First-principles data

At the DFT-PBEsol level, a (0 1 0)-oriented surface of TiMo2NbC4 (C2/m, #12) (7.7 Å thick film) shows an electron work function of 4.17 eV.

At the DFT-HSE06 level, an I dopant on a S site (IS) (site 3 of 4) in a sheet of WReS4 (site fraction 1/24) (remark: doubtful: a missing or small moment may come from starting with too little spin, or none) shows an electron work function of 5.68 eV.